Q: What does TM give for rhombohedral Cs2K2HgSb2(11-20) (space group No. 166) (9.1 Å thick layer)?
A: The electron affinity is 2.31 eV.

Task: estimate the DFT (PBEsol) result for In substituting for Sn in a sheet of SnAt2 (1 in 12).
Answer: electron affinity 4.66 eV

Task: estimate the DFT (PBEsol) result for a sheet of YHSe2.
Answer: electron affinity 4.34 eV

Task: estimate the SCAN result for a (010)-oriented surface of monoclinic barium disulfide (BaS2) (space group No. 15) (4.7 Å thick layer).
Answer: electron affinity 3.10 eV

Task: estimate the DFT (PBEsol) result for rhombohedral Cd3ZnSTe3(11-20) (space group No. 160) (6.6 Å thick layer).
Answer: electron affinity 3.83 eV

Task: estimate the MS-B86bl result for monoclinic Ba2ThCu2Se5(010) (space group No. 12) (8.4 Å thick layer).
Answer: electron affinity 2.71 eV

Q: What does DFT-LDA give for tetragonal BaSr2Fe2O6(101) (space group No. 139) (3.8 Å thick layer) (remark: not the ground state)?
A: The electron affinity is 3.25 eV.

Q: What does HSEsol give for a (001) film of SrS (about 15 Å thick, with Zn for the outermost Sr)?
A: The electron affinity is 5.98 eV.

Task: estimate the DFT (PBEsol) result for monoclinic Ga5P3As2(100) (space group No. 5) (4.4 Å thick layer).
Answer: electron affinity 4.59 eV

Task: estimate the r2SCAN+SOC result for monoclinic BaCuBiSe3(010) (space group No. 11) (10.4 Å thick layer).
Answer: electron affinity 3.66 eV

Q: What does HISS give for Bi_Sn in a sheet of SnTeS4 (1-in-12 replacement)?
A: The electron affinity is 6.54 eV.

Task: estimate the HSE06 hybrid DFT result for a sheet of In4S5Br (two solute atoms far from each other) (remark: doubtful).
Answer: electron affinity 4.30 eV

Q: What does r2SCAN meta-GGA give for the (11-20) surface of CsHgBiF6 (space group P312) (12.5 Å film)?
A: The electron affinity is 2.88 eV.

Task: estimate the HISS result for Bi_Sn (next to 4 S and 2 Te) in a sheet of Sn2S3Te (1-in-12 replacement).
Answer: electron affinity 6.22 eV

Q: What does r2SCAN meta-GGA give for tetragonal Cs2HgSnTe4(100) (space group No. 121) (9.0 Å thick layer)?
A: The electron affinity is 3.77 eV.

Q: What does DFT-LDA give for a (010)-oriented surface of monoclinic scandium(III) selenide (Sc2Se3) (space group No. 11) (7.6 Å thick layer)?
A: The electron affinity is 4.66 eV.

Task: estimate the DFT (PBEsol) result for the (010) surface of La2ScTiO6 (space group P21/c) (5.7 Å film).
Answer: electron affinity 2.32 eV

Task: estimate the N12-SX result for a sheet of monoclinic Hf4PtS10 (space group No. 12) (1L).
Answer: electron affinity 4.59 eV

Q: What does HSE06 hybrid DFT give for monoclinic HgGeSe(100) (space group No. 11) (7.9 Å thick layer)?
A: The electron affinity is 3.79 eV.

Q: What does r2SCAN meta-GGA give for a (11-20)-oriented surface of rhombohedral lead metastannate (PbSnO3) (space group No. 148) (8.2 Å thick layer)?
A: The electron affinity is 3.34 eV.

Task: estimate the WC result for a (110)-oriented surface of cubic silver astatide (AgAt) (space group No. 216) (11.7 Å thick layer) (remark: doubtful: the cells may differ in a second way, such as a distortion that only some of them made, so their differences needn't come from the stated change).
Answer: electron affinity 4.63 eV

Q: What does rVV10 give for a sheet of triclinic MnAs2F12 (space group No. 2) (1L)?
A: The electron affinity is 6.46 eV.

Task: estimate the r2SCAN meta-GGA result for monoclinic Ga4NP2As(010) (space group No. 8) (9.3 Å thick layer).
Answer: electron affinity 4.18 eV

Q: What does DFT-LDA give for trigonal ScGaAl2O6(10-10) (space group No. 164) (10.9 Å thick layer)?
A: The electron affinity is 3.94 eV.